Crystal; Case; Method; Remark; log10 of the probability of reaction per impinging gas molecule at 300 °C, provided the layer does not block it
reaction Ni(tmeda)Cl2* → Ni(tmeda)Cl* + Cl* on Al/Ni-terminated NiAl(110) precovered with 3.0 CH3CH(CH2)CH3 per nm²; 1.64 nm² cell, tmeda: tetramethylethylenediamine; harmonic transition-state theory on rev-vdW-DF2; "this method missed its lab check on clean surfaces' barriers; the barrier may be far too high, as the path may not begin at the reactant's lowest pose; any barrier to entering the layer is left out; may be too fast, as any rise to the separated fragments isn't counted"; 0.0